Computed values

When the reaction O-HfCl3* + Me2NNH2 → O-HfCl2(NHNMe2)* + HCl (co-reactant's ligand exchange; following O-H* + HfCl4 → O-HfCl3* + HCl; the grafted Hf is bonded to one O and one OH of the surface) on alpha-cristobalite SiO2 (101) surface, single silanol coverage 4.9 /nm² (1.63 nm² cell) is calculated with r2SCAN+rVV10, the zero-point energy correction to the adsorption energy before reaction is 0.09 eV and the zero-point vibrational energy (ZPVE) correction to the reaction energy between separated reactants and separated products is -0.11 eV.